{"formula": "rhombohedral LuCuO2", "sg": "R-3m", "xc": "DD-r²SCANH with spin-orbit coupling", "excess of the least direct gap over the band gap by DD-r2SCANH [eV]": 0.13}
{"formula": "Mg(SCN)2", "sg": "C2/m", "xc": "DD-r²SCANH", "excess of the least direct gap over the band gap by DD-r2SCANH [eV]": 0.53}
{"formula": "AgCuSb2S4", "sg": "Pmn21", "xc": "DD-r²SCANH with spin-orbit coupling", "excess of the least direct gap over the band gap by DD-r2SCANH [eV]": 0.03}
{"formula": "BaPo(BO3)2", "sg": "R-3", "xc": "DD-r²SCANH with spin-orbit coupling", "excess of the least direct gap over the band gap by DD-r2SCANH [eV]": 0.00}
{"formula": "chalcopyrite CuAlS2", "sg": "I-42d", "xc": "DD-r²SCANH with spin-orbit coupling", "excess of the least direct gap over the band gap by DD-r2SCANH [eV]": 0.00}
{"formula": "orthorhombic tellurium dioxide", "sg": "Fdd2", "xc": "DD-r²SCANH with spin-orbit coupling", "excess of the least direct gap over the band gap by DD-r2SCANH [eV]": 0.67}
{"formula": "orthorhombic cesium orthovanadate", "sg": "Imm2", "xc": "DD-r²SCANH with spin-orbit coupling", "excess of the least direct gap over the band gap by DD-r2SCANH [eV]": 0.00}
{"formula": "monoclinic CsHg2ScCl6", "sg": "C2/m", "xc": "DD-r²SCANH with spin-orbit coupling", "excess of the least direct gap over the band gap by DD-r2SCANH [eV]": 0.21}
{"formula": "montroydite (mercuric oxide)", "xc": "DD-r²SCANH with spin-orbit coupling", "excess of the least direct gap over the band gap by DD-r2SCANH [eV]": 0.46}
{"formula": "chalcopyrite magnesium silicon phosphide", "xc": "DD-r²SCANH", "excess of the least direct gap over the band gap by DD-r2SCANH [eV]": 0.00}
{"formula": "cubic Ba2SnGeO6", "sg": "Fm-3m", "xc": "DD-r²SCANH with spin-orbit coupling", "excess of the least direct gap over the band gap by DD-r2SCANH [eV]": 0.00}
{"formula": "orthorhombic tin tungstate", "sg": "Pmmn", "xc": "DD-r²SCANH with spin-orbit coupling", "excess of the least direct gap over the band gap by DD-r2SCANH [eV]": 0.61}
{"formula": "BeGeP2", "sg": "I-42d", "xc": "DD-r²SCANH with spin-orbit coupling", "excess of the least direct gap over the band gap by DD-r2SCANH [eV]": 0.38}
{"formula": "KInO2", "sg": "R-3m", "xc": "DD-r²SCANH with spin-orbit coupling", "excess of the least direct gap over the band gap by DD-r2SCANH [eV]": 0.15}
{"formula": "tetragonal CaAc2Te4", "sg": "I-42d", "xc": "DD-r²SCANH with spin-orbit coupling", "excess of the least direct gap over the band gap by DD-r2SCANH [eV]": 0.00}
{"formula": "rhombohedral RbTeO3", "sg": "R3m", "xc": "DD-r²SCANH with spin-orbit coupling", "excess of the least direct gap over the band gap by DD-r2SCANH [eV]": 0.84}
{"formula": "rhombohedral potassium germanium bromide", "sg": "R3c", "xc": "DD-r²SCANH with spin-orbit coupling", "excess of the least direct gap over the band gap by DD-r2SCANH [eV]": 0.00}
{"formula": "orthorhombic Rb2GeI2Br2", "sg": "Fmm2", "xc": "DD-r²SCANH with spin-orbit coupling", "excess of the least direct gap over the band gap by DD-r2SCANH [eV]": 0.00}
{"formula": "rhombohedral TlY2GaS4", "sg": "R-3m", "xc": "DD-r²SCANH with spin-orbit coupling", "excess of the least direct gap over the band gap by DD-r2SCANH [eV]": 1.00}
{"formula": "cubic Ag3AuS2", "sg": "I4_132", "xc": "DD-r²SCANH with spin-orbit coupling", "excess of the least direct gap over the band gap by DD-r2SCANH [eV]": 0.00}
{"formula": "monoclinic Ca2BN2(N3)", "sg": "C2/m", "xc": "DD-r²SCANH", "excess of the least direct gap over the band gap by DD-r2SCANH [eV]": 0.18}
{"formula": "monoclinic RbLiCdO2", "sg": "C2/m", "xc": "DD-r²SCANH with spin-orbit coupling", "excess of the least direct gap over the band gap by DD-r2SCANH [eV]": 0.04}
{"formula": "rhombohedral Sr2GaN2I", "sg": "R-3m", "xc": "DD-r²SCANH with spin-orbit coupling", "excess of the least direct gap over the band gap by DD-r2SCANH [eV]": 0.38}
{"formula": "hexagonal Cs3OI", "sg": "P6_3/mmc", "xc": "DD-r²SCANH with spin-orbit coupling", "excess of the least direct gap over the band gap by DD-r2SCANH [eV]": 0.00}
{"formula": "trigonal YSnSbO6", "sg": "P312", "xc": "DD-r²SCANH with spin-orbit coupling", "excess of the least direct gap over the band gap by DD-r2SCANH [eV]": 0.17}
{"formula": "ferroelectric RbH2PO4", "sg": "Fdd2", "xc": "DD-r²SCANH with spin-orbit coupling", "excess of the least direct gap over the band gap by DD-r2SCANH [eV]": 0.00}
{"formula": "monoclinic As2Te2S", "sg": "P2_1/c", "xc": "DD-r²SCANH with spin-orbit coupling", "excess of the least direct gap over the band gap by DD-r2SCANH [eV]": 0.07}
{"formula": "RbBrO3", "sg": "R3m", "xc": "DD-r²SCANH with spin-orbit coupling", "excess of the least direct gap over the band gap by DD-r2SCANH [eV]": 0.00}
{"formula": "triclinic CaHgB4O8", "sg": "P-1", "xc": "DD-r²SCANH with spin-orbit coupling", "excess of the least direct gap over the band gap by DD-r2SCANH [eV]": 0.15}
{"formula": "RbTaO3", "sg": "Amm2", "xc": "DD-r²SCANH with spin-orbit coupling", "excess of the least direct gap over the band gap by DD-r2SCANH [eV]": 0.60}
{"formula": "trigonal Li2LuON", "sg": "P3m1", "xc": "DD-r²SCANH with spin-orbit coupling", "excess of the least direct gap over the band gap by DD-r2SCANH [eV]": 0.54}
{"formula": "tetragonal MgIn2F4", "sg": "I4/mmm", "xc": "DD-r²SCANH with spin-orbit coupling", "excess of the least direct gap over the band gap by DD-r2SCANH [eV]": 0.06}